WSe3 (No. 191)
functional: DFT (LDA)
elastic stiffness c33: 167.0 GPa
elastic stiffness c44: 14.76 GPa
isotropic Poisson ratio (VRH): 0.280
speed of sound (longitudinal, polycrystalline): 4.404 km s⁻¹
isotropic aggregate VS: 2.433 km s⁻¹
Debye temperature ΘD from the average sound velocity: 254.8 K

NaCsF2 (No. 166)
functional: revPBE
elastic stiffness c33: 48.64 GPa
elastic stiffness c44: 14.97 GPa
isotropic Poisson ratio (VRH): 0.299
speed of sound (longitudinal, polycrystalline): 3.401 km s⁻¹
isotropic aggregate VS: 1.819 km s⁻¹
Debye temperature ΘD from the average sound velocity: 219.4 K

WTaS4 (P-3m1)
functional: PBE+D3(BJ)
elastic stiffness c33: 69.44 GPa
elastic stiffness c44: 13.17 GPa

W2NbCN2 (No. 187)
functional: DFT-PBEsol
elastic stiffness c33: 859.9 GPa
elastic stiffness c44: 229.8 GPa
isotropic Poisson ratio (VRH): 0.233
speed of sound (longitudinal, polycrystalline): 7.337 km s⁻¹
isotropic aggregate VS: 4.330 km s⁻¹
Debye temperature ΘD from the average sound velocity: 656.1 K

GaScO3 (No. 161)
functional: DFT-PBEsol
elastic stiffness c33: 253.6 GPa
elastic stiffness c44: 74.45 GPa

GeSSe (No. 156)
functional: DFT (LDA)
elastic stiffness c33: 36.35 GPa
elastic stiffness c44: 14.36 GPa

YRbF4 (No. 166)
functional: DFT-PBEsol
elastic stiffness c33: 79.94 GPa
elastic stiffness c44: 27.47 GPa
isotropic Poisson ratio (VRH): 0.288
speed of sound (longitudinal, polycrystalline): 4.675 km s⁻¹
isotropic aggregate VS: 2.551 km s⁻¹
Debye temperature ΘD from the average sound velocity: 331.4 K

alpha-SnO (P4/nmm)
functional: rVV10
elastic stiffness c33: 33.15 GPa
elastic stiffness c44: 23.53 GPa